Calculated properties

At the DFT (PBE) level, Ti3CN2 (No. 164) shows an average volume per atom of 9.8 A^3/atom.
At the DFT (PBE) level, the (11-20) surface plane of CaFCl (No. 194) (5.9 Å film) shows an electron affinity (EA) of 1.88 eV.